Simulation summary

## hydroxylated monoclinic HfO2(001), with 7.6 bridging OH per nm², surface O atom (bonded to 2 Hf, and to Hf of the adsorbate; 0.2 Å below the adsorbate-free surface's top heavy atom) beside the adsorbed product of the step O-H* + O-Hf(C5H5)(NMe2)2* → (O)2Hf(C5H5)(NMe2)* + HNMe2 (earlier: HfCp(NMe2)3 binds at O-H and loses NMe2 as HNMe2), coverage 0.95 per nm²
r2SCAN on r2SCAN+rVV10 geometries results
remark: the product may have lower forms
O Bader charge (ground state): -1.30 e
net Bader charge of the core-ionized oxygen atom, core-hole charge included: -0.79 e

## corundum (aluminium oxide), oxygen interstitial paired with a hafnium atom occupying an aluminum lattice site, charge state -1
DFT-r2SCAN results
net atomic charge from Bader analysis for one O atom 1.0 Å from the center of the defect: -1.51 e
net atomic charge from Bader analysis for one O atom 1.8 Å from the center of the defect: -1.50 e
mean Bader charge per atom for 2 O atoms lying 2.2 Å from the defect center: -1.56 e
net atomic charge from Bader analysis for one Al atom 2.3 Å from the center of the defect: 2.52 e
net atomic charge from Bader analysis for one Al atom 2.5 Å from the center of the defect: 2.51 e
net atomic charge from Bader analysis for one Al atom 2.6 Å from the center of the defect: 2.52 e

## (101) surface of α-cristobalite SiO₂ with a single-silanol density of 4.9 nm⁻², O atom (in C10H10O3Sc; bonded to C and O; accepting an H bond from O; one of 2 alike) of the adsorbed product of the step O-Sc(C5H5)2* + O3 → O-Sc(C5H5)(C5H5O3)* (earlier: ScCp3 binds at O-H and loses Cp as CpH), surface coverage 0.61 nm⁻²
r2SCAN on r2SCAN+rVV10 geometries results
remark: the product may have lower forms
O Bader charge (ground state): -0.56 e
spread of initial-state O 1s binding-energy shifts over like sites (maximum minus minimum): 0.15 eV

## TiN(111) slab capped by a complete layer of NH in place of the next N plane, O atom (bonded to O, and to Ti of the surface; one of 2 alike) of intact adsorbed O3, surface coverage 1.08 nm⁻²
r2SCAN on r2SCAN+rVV10 geometries results
remark: an idealized termination; at best metastable, as a reacted form is lower; a bond of the surface opens
O Bader charge (ground state): -0.53 e
net Bader charge of the core-ionized oxygen atom, core-hole charge included: -0.41 e
core-hole-induced increase in the adsorbate's Bader electron count (overestimates CT): 0.79

## MgO (space group Fm-3m), Os on Mg's site, charge 0, atom: O with 5 Mg at 2.05 to 2.10 Å and 1 Os at 2.18 Å, 2.2 Å from the defect
DFT-r2SCAN results
net Bader charge on O in the ground state: -1.54 e
O Bader charge variation ΔQ with respect to the perfect lattice: 0.13 e

## hexagonal lanthanum(III) oxide, yttrium atom occupying a lanthanum lattice site paired with a strontium atom occupying a lanthanum lattice site, charge state -1
DFT-r2SCAN results
net atomic charge from Bader analysis for one O atom 3.4 Å from the center of the defect: -1.45 e
net atomic charge from Bader analysis for one O atom 3.5 Å from the center of the defect: -1.45 e
net atomic charge from Bader analysis for one O atom 4.0 Å from the center of the defect: -1.39 e
net atomic charge from Bader analysis for one O atom 4.1 Å from the center of the defect: -1.38 e
net atomic charge from Bader analysis for one O atom 4.2 Å from the center of the defect: -1.38 e
net atomic charge from Bader analysis for one La atom 4.2 Å from the center of the defect: 2.09 e

## HfZrO4 (space group Pc), La on Hf's site next to a vacancy of O, polar orthorhombic phase, Hf and Zr in alternate (001) planes, charge -3, on the O site with 2 Hf at 2.04 to 2.13 Å and 1 Zr at 2.17 Å
DFT-r2SCAN results
remark: the vacancy's electrons may be shared out unevenly
net atomic charge from Bader analysis for one O atom 3.5 Å from the center of the defect: -1.38 e
net atomic charge from Bader analysis for one O atom 3.6 Å from the center of the defect: -1.34 e

## baddeleyite (zirconium oxide), rhodium atom occupying a zirconium lattice site, charge state -3
DFT-r2SCAN results
Bader charge on a single O atom at 3.1 Å from the defect centre, the higher of 2 distinct values there: -1.23 e
mean Bader charge per atom for 2 O atoms lying 3.2 Å from the defect center: -1.31 e
net atomic charge from Bader analysis for one Zr atom 3.5 Å from the center of the defect: 2.65 e
mean Bader charge per atom for 2 Zr atoms lying 3.6 Å from the defect center: 2.65 e
net atomic charge from Bader analysis for one O atom 3.6 Å from the center of the defect: -1.36 e
net atomic charge from Bader analysis for one Zr atom 3.8 Å from the center of the defect: 2.62 e

## β-phase Ga₂O₃ (010) facet with a hydroxyl layer of 5.8 terminally bound and 5.8 bridge-bonded OH per nm², surface O atom (bonded to H and Ga, and to Ga of the adsorbate; 0.3 Å below the adsorbate-free surface's top heavy atom) beside the adsorbed product of the step O-H* + GaEt3 → O-GaEt2* + C2H6, surface coverage 0.73 nm⁻²
r2SCAN on r2SCAN+rVV10 geometries results
remark: the product may have lower forms
O Bader charge (ground state): -1.29 e
net Bader charge of the core-ionized oxygen atom, core-hole charge included: -0.79 e

## alpha-quartz GeO2 (space group P3121), F on O's site next to a vacancy of Ge, charge -3
DFT-r2SCAN results
net atomic charge from Bader analysis for one O atom 6.1 Å from the center of the defect: -1.26 e

## hydroxylated anatase TiO₂(001) surface (4.7 terminal OH/nm²), surface O atom (bonded to H and Ti, and to Zr of the adsorbate; donating an H bond to O; 0.1 Å below the adsorbate-free surface's top heavy atom) beside reacted Zr(NMe2)4 (turned into C8H26N4Zr (with H2 from the slab, on O)), surface coverage 0.78 nm⁻²
r2SCAN on r2SCAN+rVV10 geometries results
remark: the real surface's full reconstruction is left out; other products may be lower
O Bader charge (ground state): -1.29 e
net Bader charge of the core-ionized oxygen atom, core-hole charge included: -0.83 e